DFT results

We ran r2SCAN's bands fitted to HSE06's (with spin-orbit coupling) on CuGePS (R3m, No. 160) (temperature: 600, bands: hse06, doping: 19) and found that its band gap of the bands used, in HSE06 with spin-orbit coupling, negative for an overlap is 0.63 eV.

When ottemannite Sn2S3 (temperature: 600, bands: hse06, doping: 19) is calculated with r2SCAN's bands fitted to HSE06's (with spin-orbit coupling), the band gap of the bands used, in HSE06 with spin-orbit coupling, negative for an overlap is 1.05 eV.